DFT results

Crystal	Symmetry	System	Functional	Remark	Result
Bi4Ti3O12	C2/m	-0.8% biaxial strain in the (001) plane	PET-OMat-S (machine-learned potential)	-	E(ε) − E(0) 0.901 meV/atom; average of the two in-plane principal stresses (tension taken as positive) -1.390 GPa
beta-MnO2	P42/mnm	+2.25% uniaxial strain along [110], other dimensions held	DFT-PBEsol	doubtful	E(ε) − E(0) 6.968 meV/atom
Pb7Bi4Se13	#12	+1% uniaxial strain along [100], other dimensions held	GFN1-xTB (tight binding)	-	E(ε) − E(0) 0.809 meV/atom; uniaxial stress σ (positive in tension) 0.989 GPa
Hf3Nb2O10	I4/mmm	-1.2% biaxial strain in the (001) plane	DFT-r2SCAN	-	E(ε) − E(0) 6.835 meV/atom; average of the two in-plane principal stresses (tension taken as positive) -8.110 GPa
Ba3ZrSn2O9	#123	+1% uniaxial strain along [001]	PET-OMat-S+D3(BJ) (machine-learned potential)	-	E(ε) − E(0) 1.043 meV/atom; uniaxial stress σ (positive in tension) 2.279 GPa
ordered Ba0.5Sr0.5Hf0.5Ti0.5O3	#47	+2% biaxial strain in the (100) plane, other dimensions held	PET-OMAD-S (machine-learned potential)	-	E(ε) − E(0) 12.68 meV/atom; average of the two in-plane principal stresses (tension taken as positive) 7.377 GPa
RbCdSb	#129	-1.2% biaxial strain in the (001) plane	DFT-r2SCAN	-	E(ε) − E(0) 1.746 meV/atom; average of the two in-plane principal stresses (tension taken as positive) -0.608 GPa
zinc-blende CdTe	F-43m	+2.4% biaxial strain in the (001) plane, other dimensions held	PET-OMAD-S (machine-learned potential)	-	E(ε) − E(0) 10.16 meV/atom; average of the two in-plane principal stresses (tension taken as positive) 1.851 GPa
K3Li3PAs	R3m	+1.6% biaxial strain in the (0001) plane, other dimensions held	PET-MAD-S 1.6 (machine-learned potential)	-	E(ε) − E(0) 1.859 meV/atom; average of the two in-plane principal stresses (tension taken as positive) 0.653 GPa
TaSiC2	#6	+2% biaxial strain in the (001) plane	MACE-MPA-0 (machine-learned potential)	-	E(ε) − E(0) 8.511 meV/atom; average of the two in-plane principal stresses (tension taken as positive) 5.335 GPa
YSc4InN6	#8	+2% biaxial strain in the (100) plane, other dimensions held	PET-OMAD-S (machine-learned potential)	-	E(ε) − E(0) 12.39 meV/atom; average of the two in-plane principal stresses (tension taken as positive) 7.907 GPa
L11 PtPd	#166	-3% biaxial strain in the (0001) plane	EAM (force field)	-	E(ε) − E(0) 33.29 meV/atom; average of the two in-plane principal stresses (tension taken as positive) -12.31 GPa
ordered Zr0.2Ti0.8N	#87	-1% biaxial strain in the (001) plane	MACE-MPA-0 (machine-learned potential)	-	E(ε) − E(0) 3.730 meV/atom; average of the two in-plane principal stresses (tension taken as positive) -5.980 GPa
Sr2TiSnO6	#225	+2% biaxial strain in the (001) plane, other dimensions held	rigid-ion Morse (force field)	-	E(ε) − E(0) 11.08 meV/atom; average of the two in-plane principal stresses (tension taken as positive) 6.590 GPa
Nb2MoN3	P-6m2	-1.5% uniaxial strain along [1-100]	MACE-MPA-0 (machine-learned potential)	-	E(ε) − E(0) 2.871 meV/atom; uniaxial stress σ (positive in tension) -5.903 GPa
Na2CO3	C2/m	+1.5% biaxial strain in the (001) plane	PET-OMat-S+D3(BJ) (machine-learned potential)	-	E(ε) − E(0) 1.835 meV/atom; average of the two in-plane principal stresses (tension taken as positive) 1.710 GPa
Rb5CuSe3	P-62m	+2% biaxial strain in the (11-20) plane	PET-OMat-S (machine-learned potential)	-	E(ε) − E(0) 1.402 meV/atom; average of the two in-plane principal stresses (tension taken as positive) 0.280 GPa
GeSc2Se4	-	nanosheet, +1.5% biaxial strain in its plane	r2SCAN+rVV10	-	E(ε) − E(0) 3.556 meV/atom; avg. in-plane σ_2D (tension > 0) 2.214 N/m
HfSnO4	#65	-0.5% biaxial strain in the (001) plane	DFT-PBEsol	-	E(ε) − E(0) 0.756 meV/atom; average of the two in-plane principal stresses (tension taken as positive) -1.751 GPa
ordered InAs0.75Sb0.25	#8	+1.6% uniaxial strain along [100], other dimensions held	DFT-PBEsol	-	E(ε) − E(0) 2.200 meV/atom; uniaxial stress σ (positive in tension) 1.480 GPa
eta2-AlCu	-	+1.6% biaxial strain in the (100) plane	PET-OMat-S (machine-learned potential)	-	E(ε) − E(0) 4.630 meV/atom; average of the two in-plane principal stresses (tension taken as positive) 3.251 GPa
Ga2AlAs3	#156	-0.8% biaxial strain in the (10-10) plane	PBE+D4	-	E(ε) − E(0) 1.360 meV/atom; average of the two in-plane principal stresses (tension taken as positive) -1.200 GPa
CoP3	Im-3	+1.5% biaxial strain in the (111) plane	PET-MAD-S 1.6 (machine-learned potential)	-	E(ε) − E(0) 5.459 meV/atom; average of the two in-plane principal stresses (tension taken as positive) 4.019 GPa
Ga8TeSe7	P3m1	+1% uniaxial strain along [11-20]	PET-OMat-S+D3(BJ) (machine-learned potential)	-	E(ε) − E(0) 0.580 meV/atom; uniaxial stress σ (positive in tension) 0.755 GPa